formula & space group & system & method & E_form [eV] \\
\hline
Co₂GeSi & P2₁, monoclinic & neutral vacancy on the cobalt sublattice (V_Co) (next to 6 Co, 3 Ge and 4 Si), supercell size: 32 atoms, reference: pure elements & SevenNet-l3i5 (machine-learned potential) & 1.03 \\